short-circuited Mo(110)/Hf0.5Zr0.5O2(001)/Mo(110) capacitor with a polar Pca2_1 film, 8 cation planes thick, ordered alloy, bcc Mo strained to fit the film, abrupt single-domain model, polarization counted from cubic fluorite, with Y in place of all the outermost cations and 1/2 O removed for each outermost cation at its top interface
functional: r2SCAN+rVV10
remark: not checked against measurements; such voltages were far off in lab checks, mostly with the wrong sign
V_built-in (top-electrode minus bottom-electrode electron barrier, zero electric displacement): 0.76 V

a shorted capacitor of polar (Pca21) Hf0.5Zr0.5O2 (001) between W(110) electrodes, 8 cation planes thick, ordered alloy, bcc W strained to fit the film, abrupt single-domain model, polarization counted from cubic fluorite, with 1 O removed for each outermost cation at its top interface
functional: PBEsol on r2SCAN+rVV10 geometries
remark: not checked against measurements; such voltages were far off in lab checks, mostly with the wrong sign
V_built-in (top-electrode minus bottom-electrode electron barrier, zero electric displacement): -0.60 V

a shorted capacitor of polar (Pca21) Hf0.5Zr0.5O2 (111) between Ru(0001) electrodes, 6 cation planes thick, ordered alloy, hcp Ru strained to fit the film, abrupt single-domain model, polarization counted from cubic fluorite, with 1/2 O removed and 1/2 F added for each outermost cation at its top interface
functional: r2SCAN+rVV10
remark: not checked against measurements; such voltages were far off in lab checks, mostly with the wrong sign
V_built-in (top-electrode minus bottom-electrode electron barrier, zero electric displacement): -0.15 V

tetragonal (P4mm) PbTiO3(001) sandwiched between short-circuited Pt(001) electrodes, 17 cation planes thick, ending in TiO2, fcc Pt strained to fit the film, abrupt single-domain model, with Nb in place of all the outermost cations at its top interface
functional: r2SCAN+rVV10
remark: not checked against measurements; such voltages were far off in lab checks, mostly with the wrong sign
V_built-in (top-electrode minus bottom-electrode electron barrier, zero electric displacement): -0.16 V

TiN/Al0.67Sc0.33N/TiN stack in short circuit ((0001)-oriented wurtzite film, Ti-terminated (111) electrodes), 8 cation planes thick, ordered alloy with zigzag chains of the rarer cation, rock-salt TiN strained to fit the film, abrupt single-domain model, with 1/3 N removed for each outermost cation at its top interface
functional: PBEsol on r2SCAN+rVV10 geometries
remark: not checked against measurements; the electrode is strained by up to 5.6%; a band edge may be pinned at the Fermi level; such voltages were far off in lab checks, mostly with the wrong sign
V_built-in (top-electrode minus bottom-electrode electron barrier, zero electric displacement): -0.64 V

short-circuited metal-insulator-metal stack (metal: Al(111), insulator: wurtzite Al0.67Sc0.33N(0001)), 8 cation planes thick, ordered alloy with zigzag chains of the rarer cation, fcc Al strained to fit the film, abrupt single-domain model, with 1/3 H added for each outermost cation at its top interface
functional: LDA on r2SCAN+rVV10 geometries
remark: not checked against measurements; an electrode reconstructed; such voltages were far off in lab checks, mostly with the wrong sign
V_built-in (top-electrode minus bottom-electrode electron barrier, zero electric displacement): -0.04 V

a shorted capacitor of wurtzite Al0.67Sc0.33N (0001) between Pt(111) electrodes, 8 cation planes thick, ordered alloy with zigzag chains of the rarer cation, fcc Pt strained to fit the film, single domain, with 1 N added for each outermost cation at its top interface
functional: RPBE on r2SCAN+rVV10 geometries
remark: not checked against measurements; an interface reacted; such voltages were far off in lab checks, mostly with the wrong sign
V_built-in (top-electrode minus bottom-electrode electron barrier, zero electric displacement): 0.04 V